Task: estimate the HSE06 hybrid DFT result for the complex formed by substitutional indium on the hafnium site and substitutional tantalum on the hafnium site in baddeleyite-type HfO2 (charge +1, spin 1/2, about C1 symmetry, nucleus: Ta with 7 O at 1.93 to 2.25 Å, part of the defect, 3.71 Å from the atom with the most spin) (remark: transition-metal guests' couplings missed their lab check; the isotropic part lacks core polarization; in a test radical the isotropic part was over 25% off the all-electron value).
Answer: dipolar hyperfine coupling constant of ¹⁸¹Ta (T in A∥ = a_iso + 2T) 0.28 MHz

Q: What does LAK on r2SCAN geometries give for an O atom (bonded to 3 In and 1 Zn; 3.55 Å from the defect) at an O vacancy with one H 3.7 Å away (charge -1; as H on metal; the missing O was bonded to 2 Ga and 1 Zn; the metals nearest to the vacant site are Zn at 1.4 Å, In at 1.9 Å, Zn at 2.3 Å, Ga at 3.0 Å and Zn at 3.3 Å) in a-InGaZnO (In:Ga:Zn = 1:1:2) (remark: such values missed their lab check; a learned potential made the glass; metals trap two of the electrons, and in HSE06 such forms are almost never as stable as charge +1)?
A: The nuclear quadrupole coupling constant C_Q of ¹⁷O is 1.45 MHz.

Q: What does binary-encounter-Bethe (BEB) theory on Hartree-Fock orbitals with an ωB97M-V threshold give for gaseous Ga(NEtMe)2 (name: bis(ethylmethylamido)gallium) (remark: this method missed its lab check)?
A: The maximum total electron ionization cross section σ_max is 23.6 Å².

Task: estimate the result of a mean-field microkinetic model on rev-vdW-DF2 (worse than guessing on published processes) for thermal ALD of CoSi2 on Co/Si-terminated CoSi2(110) from Co(acac)2, then SiH3Cl (doses: 10 Pa for 2 s then 100 Pa for 10 s, with 5 s purges, acac: acetylacetonate) (remark: this model missed its lab check; the model has no sink for the precursor's carbon, so any that stays limits growth; saturation is unsure, as dense layers rebuild the surface; no growth of CoSi2, with solid C favoured; that may be false, as this functional puts deposition too far uphill).
Answer: net Co deposition per ALD cycle at 100 °C 0.00 atoms/nm² and net Si deposition per ALD cycle at 100 °C 0.00 atoms/nm²